DFT results

An O atom (bonded to 1 In and 2 Ga at 1.82 to 2.35 Å) in low-density amorphous InGaZnO$_4$ (4.75 g/cm³) (melt-quench model no. 8, without defects) was studied in r2SCAN meta-GGA (remark: such values missed their lab check; a learned potential made the glass), where its C_Q(¹⁷O) equals 4.82 MHz and its electric-field-gradient (EFG) asymmetry η equals 0.20.
An O atom (bonded to 3 In; 3.45 Å from the defect) at an O vacancy (charge +2; the missing O was bonded to 3 In and 1 Ga; nearest metals Ga at 2.1 Å, In at 2.5 Å, In at 2.5 Å, In at 2.7 Å and In at 3.3 Å) in a-In–Ga–Zn–O with cation ratio In:Ga:Zn = 3:1:1 was studied in LAK on r²SCAN geometries (remark: such values missed their lab check; a learned potential made the glass), where its C_Q(¹⁷O) equals 3.86 MHz.
Within LAK on r²SCAN geometries, an O atom (bonded to 2 In and 2 Zn; 3.02 Å from the defect) at an O vacancy holding one H (charge +1; as H on metal; the missing O was bonded to 2 In and 1 Ga; nearest metals Ga at 1.6 Å, In at 2.1 Å, In at 2.9 Å, In at 3.1 Å and Ga at 3.2 Å) in a-In–Ga–Zn–O with cation ratio In:Ga:Zn = 4:2:3 (remark: such values missed their lab check; a learned potential made the glass) is found to have a C_Q(¹⁷O) of -3.15 MHz.
Within LAK on r²SCAN geometries, an O atom (bonded to 4 In; 2.73 Å from the defect) at interstitial H (charge -1; as a hydroxyl; nearest metals In at 2.4 Å, In at 2.6 Å, In at 2.6 Å, In at 2.9 Å and In at 3.0 Å) in amorphous ternary oxide containing indium and zinc in a mole ratio of 5 to 1 (remark: such values missed their lab check; a learned potential made the glass; it may ionize in a larger cell; metals trap two of the electrons, and in HSE06 such forms are almost never as stable as charge +1; includes a lasting rearrangement of the glass) is found to have a C_Q(¹⁷O) of -2.01 MHz.